Simulation summary

VIrCo (P63/mmc)
functional: PBEsol+DMFT
largest screened d-shell local moment in the paramagnetic phase: 0.167 μB
largest instantaneous d-shell magnetic moment: 1.834 μB
quasiparticle mass enhancement factor m*/m$_b$: 1.272

Heusler TaCo$_2$Al, under biaxial strain of -1.5% in the (001) plane
functional: PBEsol+DMFT
largest screened d-shell local moment in the paramagnetic phase: 0.470 μB
largest instantaneous d-shell magnetic moment: 1.450 μB
quasiparticle mass enhancement factor m*/m$_b$: 1.851

Ba$_2$CoAgC (P4/mmm)
functional: PBEsol+DMFT
largest screened d-shell local moment in the paramagnetic phase: 0.692 μB
largest instantaneous d-shell magnetic moment: 1.492 μB
quasiparticle mass enhancement factor m*/m$_b$: 1.768

Rh$_2$PdAl (P4/mmm)
functional: PBEsol+DMFT
largest screened d-shell local moment in the paramagnetic phase: 0.090 μB
largest instantaneous d-shell magnetic moment: 1.211 μB
quasiparticle mass enhancement factor m*/m$_b$: 1.172

V$_5$Pb (Cmmm)
functional: PBEsol+DMFT
largest screened d-shell local moment in the paramagnetic phase: 0.416 μB
largest instantaneous d-shell magnetic moment: 1.983 μB
quasiparticle mass enhancement factor m*/m$_b$: 1.359

Zr$_4$PdPt$_3$Ge$_4$ (P-43m)
functional: PBEsol+DMFT
largest screened d-shell local moment in the paramagnetic phase: 0.019 μB
largest instantaneous d-shell magnetic moment: 0.843 μB

ZrTiC$_2$ (Pmmn)
functional: PBEsol+DMFT
largest screened d-shell local moment in the paramagnetic phase: 0.000 μB
largest instantaneous d-shell magnetic moment: 1.475 μB
quasiparticle mass enhancement factor m*/m$_b$: 1.022

Ba2LaRuO6 (R-3), +1% uniaxial strain along [11-20]
functional: PBEsol+DMFT
remark: not the ground state
largest screened d-shell local moment in the paramagnetic phase: 2.393 μB
largest instantaneous d-shell magnetic moment: 2.704 μB

CrAg$_3$S$_4$ (P-43m)
functional: PBEsol+DMFT
largest screened d-shell local moment in the paramagnetic phase: 1.462 μB
largest instantaneous d-shell magnetic moment: 2.284 μB
quasiparticle mass enhancement factor m*/m$_b$: 2.266

HfZrCo$_2$Zn (C2)
functional: PBEsol+DMFT
largest screened d-shell local moment in the paramagnetic phase: 0.150 μB
largest instantaneous d-shell magnetic moment: 1.419 μB
quasiparticle mass enhancement factor m*/m$_b$: 1.192

Zr$_2$TiCo$_6$Ge$_3$ (Immm)
functional: PBEsol+DMFT
largest screened d-shell local moment in the paramagnetic phase: 0.525 μB
largest instantaneous d-shell magnetic moment: 1.567 μB
quasiparticle mass enhancement factor m*/m$_b$: 1.966

Mo3In (Pm-3n)
functional: PBEsol+DMFT
largest screened d-shell local moment in the paramagnetic phase: 0.041 μB
largest instantaneous d-shell magnetic moment: 1.780 μB
quasiparticle mass enhancement factor m*/m$_b$: 1.122

TiNbGe (I4/mmm)
functional: PBEsol+DMFT
largest screened d-shell local moment in the paramagnetic phase: 0.129 μB
largest instantaneous d-shell magnetic moment: 1.712 μB
quasiparticle mass enhancement factor m*/m$_b$: 1.146

WNi$_3$ (I4/mmm)
functional: PBEsol+DMFT
largest screened d-shell local moment in the paramagnetic phase: 0.049 μB
largest instantaneous d-shell magnetic moment: 1.051 μB
quasiparticle mass enhancement factor m*/m$_b$: 1.173

TiTe$_2$ (P6$_3$/mmc)
functional: PBEsol+DMFT
largest screened d-shell local moment in the paramagnetic phase: 0.146 μB
largest instantaneous d-shell magnetic moment: 1.544 μB
quasiparticle mass enhancement factor m*/m$_b$: 1.146

Nb$_4$ZnAlC$_2$ (P-6m2)
functional: PBEsol+DMFT
largest screened d-shell local moment in the paramagnetic phase: 0.092 μB
largest instantaneous d-shell magnetic moment: 1.705 μB
quasiparticle mass enhancement factor m*/m$_b$: 1.081